Computed values

* Rb2NaAlH6 (space group Fm-3m): HLE17 average electron effective mass 0.45 mₑ
* LaY2Tl3S3TeSe2 (space group Cm, no. 8): GGA-PBEsol (remark: doubtful) average electron effective mass 0.73 mₑ
* AlGa3P2Sb2 (space group C2), -2% biaxial strain in the (100) plane: r2SCAN meta-GGA static dielectric constant ε_0 12.9
* SrHfIrAl intermetallic (space group F-43m, no. 216): GGA-PBEsol hole effective mass (harmonic mean over directions) 0.305 mₑ
* ordered RbSe0.75S0.25 (space group P3m1, no. 156): r2SCAN meta-GGA enthalpy of formation -1.10 eV atom⁻¹
* MgGa2SiAs4 (space group I-42m, no. 121): GGA-PBEsol lowest optical phonon frequency at Γ (imaginary shown as negative) 70.53 cm^-1
* fergusonite lanthanum niobate, [001] axis strained by +1.6%, remaining dimensions unchanged: r2SCAN meta-GGA static dielectric constant ε_0 22.4; vs measured: unstrained LaNbO4 (C2/c): static permittivity 19.3 (microwave dielectric ceramic)
* Ag2CdSiS4 (space group Pmn21, no. 31), (010) plane strained biaxially by -2.4%: r2SCAN meta-GGA lowest optical phonon frequency at Γ (imaginary shown as negative) 28.10 cm^-1, one-third of the trace of the high-frequency dielectric tensor 5.823, static refractive index n(0) averaged over directions 2.413
* VTi2SiC4 (space group P3m1, no. 156), lattice parameters set to TaTi2SiC4 values: r2SCAN meta-GGA lowest optical phonon frequency at Γ (imaginary shown as negative) 106.3 cm^-1
* YCo2SiSb (space group I4mm, no. 107): SevenNet-l3i5 (machine-learned potential) bulk modulus B_0 118 GPa
* Ra2SrBr6 (radium strontium bromide) (space group P-62m, no. 189), lattice parameters set to Ba2SrBr6 values: r2SCAN meta-GGA lowest optical phonon frequency at Γ (imaginary shown as negative) 47.44 cm^-1, one-third of the trace of the high-frequency dielectric tensor 3.524, static refractive index n(0) averaged over directions 1.877, optical anisotropy Δn (n_e − n_o) -0.031
* Ir4SO3Cl4 (space group P3m1, no. 156): rVV10 hole effective mass (harmonic mean over directions) 1.630 mₑ, isotropic shear modulus μ (Hill approximation) 24.26 GPa, Young's modulus E in the Hill approximation 63.03 GPa, C11 146.1 GPa, C12 40.17 GPa, C13 41.83 GPa